First-principles data

[PW91] Hf4SnSrBa2O12 in No. 139 (remark: doubtful: it includes the strain energy of another functional's geometry): mixing energy relative to BaSrHf2O6 and BaSnHf2O6 in the P4/mmm structure = -0.770 meV atom⁻¹